DFT results

When the (110) face of orthorhombic TiTaSi<sub>4</sub> (F222) (film thickness 8.3 Å) is calculated with PBEsol, the DOS within ~0.2 eV of E<sub>F</sub> is 0.546 states/eV per atom.

When the (11-20) face of diyttrium carbide electride (R-3m) (film thickness 7.1 Å) is calculated with r2SCAN+rVV10, the DOS within ~0.2 eV of E<sub>F</sub> is 0.703 states/eV per atom.

When fluorite-type nickel disilicide is calculated with PBE, the DOS within ~0.2 eV of E<sub>F</sub> is 0.304 states/eV per atom and the average electron speed at the Fermi level is 6.816 10⁵ m/s.

When the (100) face of orthorhombic Co<sub>2</sub>CSe (Pmn2<sub>1</sub>) (film thickness 5.6 Å) is calculated with PW91, the DOS within ~0.2 eV of E<sub>F</sub> is 0.987 states/eV per atom.

When rhombohedral titanium ditelluride (R3m) is calculated with r2SCAN (remark: doubtful), the DOS within ~0.2 eV of E<sub>F</sub> is 0.338 states/eV per atom.

When the (311) face of cubic lanthanum dihydride (film thickness 10.1 Å) is calculated with WC, the DOS within ~0.2 eV of E<sub>F</sub> is 0.349 states/eV per atom.

We ran PBE on the (10-10) face of hexagonal tantalum nitride (P-62m) (film thickness 16.6 Å) and found that its DOS within ~0.2 eV of E<sub>F</sub> is 0.252 states/eV per atom.

We ran r2SCAN on the (11-20) face of trigonal Si<sub>2</sub>CGe (P3m1) (film thickness 5.1 Å) and found that its DOS within ~0.2 eV of E<sub>F</sub> is 0.397 states/eV per atom.